Computed values

[SevenNet-0 (machine-learned potential)] CaGa2N3PSi in Cm: shear modulus (Hill average) = 27.72 GPa, Young's modulus (Hill average) = 75.26 GPa, highest zone-centre vibration of the computed cell = 707.4 cm⁻¹, Poisson's ratio (Hill average) = 0.357, longitudinal speed of sound in a polycrystal = 5.553 km/s, transverse speed of sound in a polycrystal = 2.617 km/s
[r²SCAN] B4N2PAs in P3m1, +2.25% shear strain between [11-20] and [0001]: lowest optical phonon at the zone centre (negative if imaginary) = 132.5 cm⁻¹